Q: What does r2SCAN+rVV10 with HSE06 band edges give for P21/c La2Si2O7(011) on P21/c LaTaO4(100)?
A: The valence band lineup (La$_2$Si$_2$O$_7$ measured from LaTaO$_4$) is -0.331 eV and the conduction band lineup (La$_2$Si$_2$O$_7$ measured from LaTaO$_4$) is 1.62 eV.